Calculated properties

formula & functional & remark & ΔE$_{diss}$(0 K) [eV] \\
\hline
the gas-phase dissociation WO2(NH2)2 → WO2(NH2) + NH2 & PBE0-D3(BJ)//ωB97X-D3(BJ) & not checked against measurements & 4.28 \\
HfF$_3$(NH$_3$) → HfF$_3$ + NH$_3$ (gas phase) & r2SCAN-D4//ωB97X-D3(BJ) & not checked against measurements & 0.91 \\
gas-phase dissociation AlHEt2 → AlHEt + C2H5 & r2SCAN-D4//ωB97X-D3(BJ) & not checked against measurements & 2.94 \\
Cl atom loss from gaseous CuCl(C$_2$H$_4$) to form Cu(C$_2$H$_4$) & B2GP-PLYP-D3(BJ)//ωB97X-D3(BJ) & not checked against measurements & 5.18 \\
gas-phase dissociation GaMe2(SH) → GaMe2 + SH & CCSD(T)//ωB97X-D3(BJ) & not checked against measurements & 3.85 \\
Br atom loss from gaseous GaFBr to form GaF & CCSD(T)//ωB97X-D3(BJ) & not checked against measurements & 1.26 \\
F atom loss from gaseous GaF$_2$ to form GaF & PBE0-D3(BJ)//ωB97X-D3(BJ) & not checked against measurements & 2.88 \\
the gas-phase dissociation SiH3(iPr) → SiH2(iPr) + H & ωB97M-V//ωB97X-D3(BJ) & not checked against measurements & 3.96 \\